DFT results

r2SCAN ΔSCF on HSE06 geometries gives the mean line of the regular Ga atoms inside the amorphous In3GaZn2O8 in a stack of amorphous In3GaZn2O8 with an amorphous HfO2 overlayer (remark: one small model of the interface) a Ga 2p core-level shift vs. GaCl3 gas (solid BE from the a-In3GaZn2O8 VBM, gas BE from the vacuum level) of -10.46 eV. r2SCAN ΔSCF on HSE06 geometries predicts that the mean line of the regular Ga atoms inside the In0.5Ga0.5As in a stack of Al2O3-covered, arsenic-terminated In0.5Ga0.5As(001) (remark: one small model of the interface; the alloy is an ordered stand-in) has a Ga 2p binding-energy shift from gaseous GaCl3, with the solid referenced to the VBM of In0.5Ga0.5As and the gas to the vacuum level of -9.34 eV. PBEsol ΔSCF on HSE06 geometries gives the mean line of the regular Ga atoms inside the amorphous InGaZn4O7 in a stack of amorphous InGaZn4O7 with an amorphous HfO2 overlayer (remark: one small model of the interface) a Ga 2p core-level shift vs. GaCl3 gas (solid BE from the a-InGaZn4O7 VBM, gas BE from the vacuum level) of -10.09 eV.